DFT results

Crystal	Symmetry	Case	Method	Seebeck coefficient calculated with AMSET at 300 K and a hole concentration of 10¹⁹ cm⁻³ [μV K⁻¹]	AMSET power factor S²σ at optimal hole doping at 300 K [μW/(cm K²)]	p-type PF_max (AMSET, best axis, 300 K) [μW/(cm K²)]	Ratio of the maximum p-type power factor along the best axis to the worst-axis power factor at the same carrier concentration (AMSET, 300 K)	Dimensionless figure of merit at 300 K, optimized over hole concentration, for an assumed phonon thermal conductivity
Ag₂CdP₈	P2₁/c, #14	temperature: 300, bands: hse06, carriers: holes, doping: 19	AMSET without the carriers' screening of phonons (r²SCAN's bands fitted to HSE06's, with spin-orbit coupling)	190	5.8	8.7	3.6	0.15
LiBiSe₂	R3̄m, #166	temperature: 300, bands: hse06, carriers: holes, doping: 19	AMSET without the carriers' screening of phonons (r²SCAN's bands fitted to HSE06's, with spin-orbit coupling)	258	3.7	5.7	2.1	0.09
Tl4CaTe3	I4/mcm	temperature: 300, bands: hse06, carriers: holes, doping: 19	AMSET without the carriers' screening of phonons (r²SCAN's bands fitted to HSE06's, with spin-orbit coupling)	98	2.4	2.6	1.2	0.07
MgAs₄	P4₁2₁2, #92	temperature: 300, bands: hse06, carriers: holes, doping: 19	AMSET without the carriers' screening of phonons (r²SCAN's bands fitted to HSE06's, with spin-orbit coupling)	384	19.4	20.9	1.3	0.35